DFT results

Within MS-PBEl, Sn substituting for Al in ZrRuAl (P31m) (1 in 9) (remark: doubtful: it includes the strain energy of another functional's geometry) is found to have a substitution energy E_sub of 0.11 eV.

Silver substituting for indium (14-fold site) in SrCaLa₂In₄ (R3̄m, #166) (1 in 16) was studied in PET-MAD-S 1.6 (machine-learned potential), where its substitution energy E_sub equals 0.56 eV.